DFT results

We ran optB88-vdW//rev-vdW-DF2 on cyclo[C(O)CCHCH2CHCCH2CH2]* → CCHCH2CHCCH2CH2CO* on Pt(111) (remark: the same calculation in rev-vdW-DF2 missed its lab check) and found that its forward barrier Ea,fwd, referenced to the adsorbed reactant is 1.04 eV.
We ran r2SCAN+rVV10 on Sr- and Nb-codoped o-HfO2 (Pca2₁), Sr at 3.12% and Nb at 6.25% of the cation sublattice (stress-free, one Hf29Nb2SrO64 SQS, homogeneous ferroelectric reversal, oxygen shifting across the cation planes via the Pbcm phase) and found that its mean anion–cation relative displacement is 0.689 Å and its path-averaged effective charge of an anion is -2.04 e.